Calculated properties

Task: estimate the PBEsol (partly with r2SCAN force constants) + T-matrix and Boltzmann transport result for Si on the Sb site (Si_Sb) in gallium(III) antimonide (1×10²⁰ cm⁻³ of defects in the -1 charge state, neglecting phonon-carrier scattering) (remark: the same calculation in r2SCAN missed its lab check on dopants that give free carriers; the defect's scattering is probably a little low; the host's gap nearly or wholly closes in this functional).
Answer: average rate of phonon scattering by defects at 0.5 THz from bond-stiffness changes alone 0.0030 ns⁻¹, average rate of phonon scattering by defects at 1 THz from bond-stiffness changes alone 0.18 ns⁻¹, average rate of phonon scattering by defects at 1.5 THz from bond-stiffness changes alone 5.4 ns⁻¹, average rate of phonon scattering by defects at 2 THz from bond-stiffness changes alone 5.2 ns⁻¹ and average rate of phonon scattering by defects at 3 THz from bond-stiffness changes alone 0.50 ns⁻¹

Q: What does LAK ΔSCF on r2SCAN geometries give for an O atom (bonded to 3 Al at 1.72 to 1.82 Å; 2.4 Å from the defect's centre; 3.5 Å into the amorphous Al2O3 from the electrode's outer plane) at an O vacancy (3.9 Å into the amorphous Al2O3 from the electrode's outer plane) in a stack of amorphous Al2O3 between Mo(110) electrodes with 6.2 more O per nm² (remark: atoms' shifts narrowly missed their lab check; one small model of the interface; the stack has a lower, rebuilt form; includes a wider rearrangement of the stack; the oxide's binding energies are probably too high)?
A: The EB(O 1s) relative to EF, calibrated to one measured peak is 532.73 eV.